DFT results

Formula	Symmetry	Theory	Result
Cs3WH7	Fmm2	r²SCAN	zz component of the W electric-field-gradient tensor in its principal axis system 19.0 ×10²¹ V/m²; EFG asymmetry (W) 0.10
Pd6Cu2Au	Fmmm	r²SCAN	zz component of the Cu electric-field-gradient tensor in its principal axis system -0.68 ×10²¹ V/m²; EFG asymmetry (Cu) 0.47; magnitude of the Cu quadrupole coupling constant 3.63 MHz; highest-frequency Cu NQR line 1.88 MHz
Ba4As2S	I-42d	r²SCAN+rVV10	zz component of the Ba electric-field-gradient tensor in its principal axis system -6.96 ×10²¹ V/m²; EFG asymmetry (Ba) 0.35; magnitude of the Ba quadrupole coupling constant 39.7 MHz; highest-frequency Ba NQR line 20.3 MHz; zz component of the As electric-field-gradient tensor in its principal axis system 3.98 ×10²¹ V/m²; EFG asymmetry (As) 0.75
YMg2Zn	Cmcm	r²SCAN	zz component of the Zn electric-field-gradient tensor in its principal axis system -3.63 ×10²¹ V/m²; EFG asymmetry (Zn) 0.08; magnitude of the Zn quadrupole coupling constant 10.7 MHz; highest-frequency Zn NQR line 3.21 MHz